Calculated properties

Calculations on Co3Rh2NiAl6 [Immm] with PET-OMat-S (machine-learned potential) yield a formation enthalpy of -0.74 eV/atom. With r2SCAN+D3(BJ), we obtain for ordered Ti5Zn4Al0.5Ga0.5 [I4/mmm, tetragonal] (remark: doubtful: it includes the strain energy of another functional's geometry) a formation enthalpy of -0.29 eV/atom. Calculations on Mg3Hf2TaN6 [C2/m] with PET-MAD-S 1.6 (machine-learned potential) yield a formation enthalpy of -1.56 eV/atom. With SG4, we obtain for Ru4Zr5Sc [P4/mmm, tetragonal] (remark: doubtful: it includes the strain energy of another functional's geometry) a formation enthalpy of -0.46 eV/atom. Calculations on RhNi3Ta2 [Amm2, orthorhombic] with r²SCAN yield a formation enthalpy of -0.36 eV/atom. With HSE, we obtain for Zn3Au2PdZr3 [P-62m, hexagonal] (remark: doubtful: it includes the strain energy of another functional's geometry) a formation enthalpy of -0.53 eV/atom. Calculations on a 2D sheet of Sn2TeS6 [P-31m, trigonal] (1 layer thick) with r2SCAN+D3(BJ) yield a formation enthalpy of -0.32 eV/atom. With HSE, we obtain for Ni5Co [Cmmm, orthorhombic] (remark: doubtful: it includes the strain energy of another functional's geometry) a formation enthalpy of -0.11 eV/atom. With AM05, we obtain for Mg2Sr3 [P4/mmm, tetragonal] a formation enthalpy of -0.08 eV/atom. With SevenNet-l3i5+D3(BJ) (machine-learned potential), we obtain for NaPSe3 [C2/m] (remark: doubtful: it relaxed to a cell whose proportions differ from the given one's by over 8%) a formation enthalpy of -0.43 eV/atom. With r²SCAN, we obtain for Co9MoTa2 [P-3m1, trigonal] a formation enthalpy of 0.01 eV/atom. Calculations on Pt8Rh [I4/mmm, tetragonal] with GGA-PBEsol yield a formation enthalpy of 0.00 eV/atom. With rVV10, we obtain for a 2D sheet of MnS6F2 [C2/m, monoclinic] (1 layer thick) (remark: not the ground state) a formation enthalpy of -0.63 eV/atom. Calculations on Zr3NbRu [R3m] with MS-PBEl (remark: doubtful: it includes the strain energy of another functional's geometry) yield a formation enthalpy of -0.23 eV/atom. Calculations on FePdNi [I4mm] with HSE (remark: doubtful: it includes the strain energy of another functional's geometry) yield a formation enthalpy of -0.18 eV/atom. With PET-OMat-S (machine-learned potential), we obtain for LaB2C2 [P4/mbm, tetragonal] a formation enthalpy of -0.49 eV/atom.